* monoclinic HfO2 (P21/c), Co on Hf's site, charge -1, spin 2, about C1 symmetry, nucleus: Hf with 7 O at 2.04 to 2.26 Å, 3.81 Å from the atom with the most spin: PBEsol on HSE06 geometries site spin magnetisation (Voronoi-cell integration) 0.012 electrons
* diamond cubic Si, pair made of a substitutional Ga dopant and a substitutional Ga dopant, charge -1, spin 1/2, about D3d symmetry, nucleus: Si with 3 Si at 2.34 to 2.36 Å and 1 Ga at 2.38 Å, 2.38 Å from the atom with the most spin, mean of 6 alike: DFT-HSE06 site spin magnetisation (Voronoi-cell integration) 0.028 electrons, N_s↑ − N_s↓ in the atom's PAW sphere 0.001 electrons, p contribution to the site's PAW-sphere spin magnetisation 0.007 electrons, atomic d spin population ρ_d (PAW sphere) 0.003 electrons
* 4H-SiC (P63mc), F on C's site next to a vacancy of Si, 4H polytype, charge 0, spin 1/2, on the hexagonal site of C and the quasi-cubic site of Si, about C1 symmetry, nucleus: Si with 4 C at 1.83 to 1.90 Å, 1.83 Å from the atom with the most spin, the highest in isotropic coupling's size of 3 such: r2SCAN on HSE06 geometries site spin magnetisation (Voronoi-cell integration) 0.004 electrons